DFT results

- Ta2WMo2 (space group C2/m), (100) surface, 19.4 Å film: r²SCAN (remark: doubtful: it includes the strain energy of another functional's geometry) E_surf 3.10 J/m^2